Simulation summary

rhombohedral SnCSi₆(112̄0) surface [R3m], 7.5 Å film / DFT (LDA) / near-Fermi-level density of states (DOS, window half-width ≈ 0.2 eV): 0.214 states/eV per atom
zinc-blende FeN [F-43m], (110) surface, 9.0 Å film / DFT-PBE (remark: doubtful) / near-Fermi-level density of states (DOS, window half-width ≈ 0.2 eV): 0.677 states/eV per atom
TiMoAl4 [C2/m], (001) surface, 18.1 Å film / optB88-vdW / near-Fermi-level density of states (DOS, window half-width ≈ 0.2 eV): 0.478 states/eV per atom
hcp K / DFT-PBE / near-Fermi-level density of states (DOS, window half-width ≈ 0.2 eV): 0.740 states/eV per atom / average electron speed at the Fermi level: 7.928 10⁵ m/s
trigonal AlCrTiC(101̄0) surface [P3̄m1], 10.3 Å film / DFT-PBEsol (remark: doubtful) / near-Fermi-level density of states (DOS, window half-width ≈ 0.2 eV): 0.899 states/eV per atom
Na2HgSn [F-43m], (110) surface, 5.1 Å film / DFT-PBEsol (remark: doubtful) / near-Fermi-level density of states (DOS, window half-width ≈ 0.2 eV): 0.162 states/eV per atom
hexagonal PtLi(112̄0) surface [P6̄m2], 8.3 Å film / DFT-PBE (remark: doubtful) / near-Fermi-level density of states (DOS, window half-width ≈ 0.2 eV): 0.546 states/eV per atom
trigonal B₂CTe [P3m1], two-dimensional structure, 5 layers / PBE+rVV10L (remark: doubtful: differences from other cells or methods may come from unequal k-meshes, smearings or other settings) / near-Fermi-level density of states (DOS, window half-width ≈ 0.2 eV): 0.262 states/eV per atom
monoclinic Al₄Cu₃(100) surface [C2/m], 8.8 Å film / DFT-r2SCAN (remark: doubtful) / near-Fermi-level density of states (DOS, window half-width ≈ 0.2 eV): 0.368 states/eV per atom
TiMoSi4 [P2/c], (001) surface, 5.9 Å film / DFT-r2SCAN / near-Fermi-level density of states (DOS, window half-width ≈ 0.2 eV): 0.511 states/eV per atom
hexagonal Ru₃W(0001) surface [P6₃/mmc], 8.6 Å film / DFT (LDA) / near-Fermi-level density of states (DOS, window half-width ≈ 0.2 eV): 1.002 states/eV per atom
rutile VO₂ [P4₂/mnm] / DFT (LDA) / near-Fermi-level density of states (DOS, window half-width ≈ 0.2 eV): 0.589 states/eV per atom / spin polarisation near the Fermi level: 51.26 % / max. atomic spin moment ms: 0.846 μB